Calculated properties

Formula, Symmetry, Case, Theory, Remark, Result
F interstitial defect in amorphous In2O3, -, site-averaged value, DD-PBE0 + transition-state theory with r2SCAN prefactors, a learned potential made the glass; not checked against measurements; a lower hop is often missed; one hop doesn't show how mobile it is, "log10 of the lowest-barrier hop rate per second, charge -1, F moving to another site, at 100 °C -0.4; log10 of the lowest-barrier hop rate per second, charge -1, F moving to another site, at 250 °C 3.4; log10 of the lowest-barrier hop rate per second, charge -1, F moving to another site, at 400 °C 5.4"
NbCl5 on Si-terminated NbSi2(10-12) with 13.7 preadsorbed Si atoms per nm², -, slab cell with a surface area of 1.53 nm², r2SCAN+rVV10//rev-vdW-DF2, the same calculation in rev-vdW-DF2 missed its lab check on clean surfaces; a ligand has nearly left the adsorbed molecule; it may split as it lands; the layer has a lower arrangement that the search missed; the clean surface was searched harder than the layer, shift in adsorption energy vs. the clean surface (positive if weaker) 0.95 eV
"gallium zinc oxide (amorphous, 5 Ga per 1 Zn)", -, "Ga atom (bonded to 5 O; to 6 O without the defect; 3.11 Å from the defect) at interstitial H (charge -1; as H on metal; nearest metals Zn at 1.7 Å, Ga at 1.7 Å, Zn at 2.5 Å, Ga at 2.9 Å and Ga at 3.1 Å)", HSE06 on r2SCAN geometries, such values missed their lab check; a learned potential made the glass; usually not the lowest form at this charge, ⁷¹Ga quadrupolar coupling constant C_Q 29.9 MHz
gas-phase reaction HfCl3(OAc) → HfCl3 + OAc, -, -, CCSD(T)//PBE0-D3(BJ), not checked against measurements; the program warned about an electronic state, enthalpy of bond dissociation at 298 K 557.0 kJ mol⁻¹
"OH/NH-terminated β-Si3N4(0001) (6.0 and 6.0 nm⁻², respectively)", -, "reaction O-H* + AlMe3 → O-AlMe2* + CH4 (first ligand exchange), A_cell = 1.50 nm²", rev-vdW-DF2//r2SCAN+rVV10, not checked against measurements, "adsorption energy prior to reaction (negative values indicate binding) -1.02 eV; energy of reaction ΔEr (reactants and products both separated) -1.93 eV; reaction energy from separated reactants to separated products at the most favorable site found -2.01 eV; ΔE (separated reactants → adsorbed products, before desorption) -2.16 eV; ΔE for desorption of the volatile product 0.22 eV"
Ni(CH2CHCH2)(ads) → Ni(ads) + CH2CHCH2(ads) on Ni(111), -, -, optB88-vdW//rev-vdW-DF2, this method puts whole depositions too far uphill, reaction energy for separately adsorbed reactants and products 0.26 eV
Al3 Ni2, #164, "point defect Cl_{i}, Cl at its most stable position, relative to Cl2 gas", r2SCAN+rVV10 on rescaled r2SCAN geometries, "not checked against measurements; the lowest interstitial has a host atom off its site, which may take a high barrier to reach; in the undisturbed crystal it would dissolve less, bind to vacancies much more strongly and perhaps move faster", solution energy E_sol excluding zero-point energy 1.80 eV; solution energy including r2SCAN zero-point energy 1.83 eV
the reaction SiH3CH3* → SiH2CH3* + H* on Si-terminated C54-TiSi2(111) precovered with 8.8 Br per nm², -, 1.36 nm² cell, optB88-vdW//rev-vdW-DF2, the same calculation in rev-vdW-DF2 missed its lab check on clean surfaces' barriers; the layer has a lower arrangement that the search missed; the surface itself rearranges; the search may have missed a lower arrangement of the layer; may include a further rebuilding of the surface; the layer is metastable, ETS relative to the gas-phase reactant 0.70 eV
adsorbate-free Al(111), -, "reaction NH2* → NH* + H* (ligand's decomposition on a metal; following NH3 → NH2* + H), in-plane supercell area 1.10 nm²", RPBE//r2SCAN+rVV10, not checked against measurements, energy change of the reaction -0.13 eV
"indium zinc oxide (amorphous, 5 In per 1 Zn)", -, "O atom (bonded to 4 In; 3.45 Å from the defect) at an O vacancy (charge +2; the missing O was bonded to 4 In; nearest metals In at 2.1 Å, In at 2.4 Å, In at 2.6 Å, In at 3.1 Å and In at 3.1 Å)", HSE06 on r2SCAN geometries, such values missed their lab check; a learned potential made the glass, ¹⁷O quadrupolar coupling constant C_Q -3.11 MHz
monoclinic HfO2, -, "V_{O}-Ba_{Hf}, O sublattice position coordinated by 3 Hf atoms, mean separation 2.08 Å, total spin magnetization 0 μB (charge state 0), 1 μB (charge state -1)", HISS, such values missed their lab check, "vertical excitation energy from the defect level to the CBM, initial charge state -1 2.64 eV"
monoclinic ZrO2, -, "point defect Pd_{Zr}, total spin moment of 0 μB in the 0 charge state and 1 μB in the -1 charge state", HISS, the host also self-traps holes; such values missed their lab check, free-to-bound emission linewidth at 0 K (hole capture in charge state -1) 0.61 eV
zinc-blende GaP, F-43m, "Rh on Ga's site, net spin 2 μB at charge 0 and 3 μB at charge -1, in a metastable form at charge 0", HSE06 + one-dimensional multiphonon theory, "from an extrapolated curve; other routes probably dominate; such values missed their lab check badly, and real capture can be far faster", "direct multiphonon hole capture cross-section at room temperature, charge state -1 2.2e-22 cm²; direct multiphonon hole capture cross-section at 150 K, charge state -1 1.2e-24 cm²; direct multiphonon hole capture cross-section at 450 K, charge state -1 1.1e-20 cm²; direct multiphonon hole capture coefficient at room temperature for the defect in charge state -1 3.1e-15 cm³/s; Ea(σp) near 300 K, q = -1 before capture 0.24 eV"
MgZn7Se8, F-43m, "Sc on Zn's site, an ordered alloy, on the 4b site with 4 Se neighbours at a mean 2.47 Å", DD-RSH-CAM, -, Sc–Se nearest-neighbour bond length for charge +1 2.56 Å; off-center displacement of Sc (charge state +1) 0.03 Å; Sc–Se nearest-neighbour bond length for charge 0 2.63 Å; off-center displacement of Sc (charge state 0) 0.01 Å
bare monoclinic WO3(001), -, "ligand transfer O* + Hacac → O-H* + acac*, which hands acac to a top W atom (originally bonded to 5 O), 1.08 nm² cell", rev-vdW-DF2//r2SCAN+rVV10, not checked against measurements, "pre-reaction adsorption energy, negative for a bound state -1.13 eV"
P-4m2 InAlP2 with 3.4×10²⁰ Sn atoms/cm³ occupying 3.12% of the Al positions, -, "non-SOC calculation, ordered alloy host at its undoped r2SCAN lattice constants, periodic neutral impurity array", LAK on r2SCAN geometries, not checked against measurements; one dopant per cell can't show mixed charge states, number of free charge carriers in the host bands per impurity atom 0.00